Simulation summary

Crystal & Space group & System & Theory & Remark & Result \\
\hline
Mo & Im-3m & S on Mo's site at the 1/2⟨111⟩ screw dislocation, Burgers vector 1/2⟨111⟩, line along ⟨111⟩, one defect per 8.1 Å of line & DFT (PBEsol) & the same calculation in r2SCAN missed its lab check in other metals & binding energy to the dislocation (positive = attractive) 1.04 eV \\
silicon & Fd-3m & substitutional Sb on the Si site at a perfect 60° dislocation, Burgers vector 1/2⟨110⟩, line along ⟨110⟩, glide plane (111), core structure: glide set, with a 5/7 ring and its core atoms paired along the line, one defect per 15.4 Å of line & r2SCAN meta-GGA & this method missed its lab check; the clean dislocation would itself be charged & E$_b$ to the dislocation (q = +1, E$_b$ > 0 attractive) 0.50 eV \\
silicon carbide & P6$_3$mc & substitutional In on the Si site at the C core of the basal 30° Shockley partial dislocation, 4H polytype, Burgers vector 1/3⟨1-100⟩, line along ⟨11-20⟩, glide plane (0001), core structure: glide set, with its core atoms paired along the line, one defect per 12.3 Å of line & dielectric-dependent r2SCAN hybrid on r2SCAN geometries & the same calculation in r2SCAN missed its lab check in Si & E$_b$ to the dislocation (q = -1, E$_b$ > 0 attractive) 0.94 eV \\
gallium nitride & P6$_3$mc & O replacing N at an edge-type threading dislocation with an a-type Burgers vector, Burgers vector 1/3⟨11-20⟩, line along [0001], glide plane (1-100), core structure: 5/7 ring, one defect per 10.4 Å of line & r2SCAN meta-GGA & this method missed its lab check in Si & segregation energy to the dislocation with E$_F$ at VBM + 1.14 eV, sign chosen so that positive means attraction 1.22 eV; segregation energy to the dislocation with E$_F$ at VBM + 1.99 eV, sign chosen so that positive means attraction 2.37 eV \\
gallium arsenide & F-43m & copper on the gallium sublattice at the Ga-core 30° Shockley partial dislocation, Burgers vector 1/6⟨112⟩, line along ⟨110⟩, glide plane (111), core structure: glide set, with its core atoms paired along the line, one defect per 16.0 Å of line & r2SCAN meta-GGA & this method missed its lab check in Si & segregation energy from the bulk (charge state -2) to the dislocation core (charge state 0), Fermi level at mid-gap, sign chosen so that positive means attraction 0.72 eV; E$_b$ to the dislocation (q = 0, E$_b$ > 0 attractive) 1.15 eV; E$_b$ to the dislocation (q = -2, E$_b$ > 0 attractive) -0.06 eV \\